Calculated properties

Rh5Zn4Si (P4/mmm), (101)-oriented surface, 11.6 Å film | DFT-HSE06 (remark: doubtful: it includes the strain energy of another functional's geometry) | surface formation energy: 2.09 J m-2
InCu3O2 (Cmce), (110)-oriented surface, 11.4 Å film | GAM (remark: doubtful: it includes the strain energy of another functional's geometry) | surface formation energy: 0.38 J m-2
Rh8Co (I4/mmm), (001)-oriented surface, 3.7 Å film | DFT-HSE06 (remark: not the ground state; doubtful: it includes the strain energy of another functional's geometry) | surface formation energy: 2.05 J m-2
Ca3CrN3 (Cmcm), (001)-oriented surface, 10.0 Å film | r2SCAN+rVV10 (remark: doubtful: it includes the strain energy of another functional's geometry) | surface formation energy: 0.99 J m-2
Ba4Sr3Ca2 (C2/m), (010)-oriented surface, 10.0 Å film | DFT-r2SCAN | surface formation energy: 0.37 J m-2
germanium dioxide (C2/m), (001)-oriented surface, 10.6 Å film | AM05 (remark: doubtful: it includes the strain energy of another functional's geometry) | surface formation energy: 0.52 J m-2
Fe4PtNi (Pmmm), (110) surface, 8.3 Å film | DFT (LDA) (remark: doubtful: it includes the strain energy of another functional's geometry) | surface formation energy: 2.76 J m-2
americium phosphide (Fm-3m), (001)-oriented surface, 11.3 Å film | DFT-PBEsol | surface formation energy: 0.92 J m-2